Calculations on Sc3Hf2B4N3 (P3m1) with r2SCAN meta-GGA yield a net moment of 0.0 μB per atom. Calculations on Mg15BeSnSi15As24P8 (P1) with r2SCANh yield a net moment of 0.0 μB per atom.